Simulation summary

- β-Si$_{3}$N$_{4}$(0001) slab whose surface carries 6.0 F atoms and 6.0 NH species per nm², ligand transfer F* + In(CH3)3 → CH3* + InF(CH3)2, which hands CH3 to a top Si atom (originally bonded to 3 N and 1 F), surface area of 1.50 nm² per cell: r²SCAN+rVV10 Bader charge of the reacting Si atom at the transition state 3.18 e, Bader charge of the reacting F atom at the transition state -0.89 e, Bader charge of the reacting In atom at the transition state 1.38 e, Bader charge of the reacting C atom at the transition state -0.61 e